Calculations on TiH₂ in contact with SiGe (001) with r2SCAN yield an interface energy of 1.11 J/m².
Calculations on YNi₅ in contact with GaN (0001̄) with r2SCAN yield an interface energy of 1.23 J/m².
With r2SCAN, we obtain for LuSi in contact with Ga₂AsP (001) an interface energy of -0.84 J/m².
With r2SCAN, we obtain for YSi on Si(111), with segregated O an interface energy of -0.63 J/m².
Calculations on Y₂Au in contact with Si (001) with r2SCAN yield an interface energy of -0.12 J/m².
With r2SCAN, we obtain for PdSi in contact with 6H-SiC (0001) an interface energy of 1.53 J/m².
With r2SCAN, we obtain for Cr₃Ge in contact with c-BN (110) an interface energy of 3.94 J/m².
With r2SCAN, we obtain for Rh on β-Ga2O3(100) an interface energy of 2.53 J/m².
Calculations on Sn on CdS(10-10) with r2SCAN yield an interface energy of 0.35 J/m².
With r2SCAN, we obtain for PtGa₂ in contact with 4H-SiC (0001) an interface energy of 1.68 J/m².
Calculations on BeAu on AlGaN2(10-10) with r2SCAN yield an interface energy of 0.74 J/m².
Calculations on ErAs on Si(001) with r2SCAN yield an interface energy of 1.44 J/m².